a free-standing (001) film of 3 cation layers cut from polar orthorhombic (Pca21) Hf0.5Zr0.5O2, polar axis c, Hf and Zr in alternate planes, 1×2 cell, with 1 × (O²⁻ added on the positive face and O²⁻ taken off on the negative face) per 53 Å² cell / r2SCAN+rVV10 (remark: not checked against measurements; it may have no barrier to the lower form; only metastable; the k-mesh can miss a band edge) / IP of the P+ surface: 7.88 eV / ionization potential of the negatively polarized surface: 7.12 eV / E_vac − E_CBM at the positive polar face: 4.54 eV / EA (negative polar face): 3.78 eV / theoretical energy gap (counting any surface states): 3.34 eV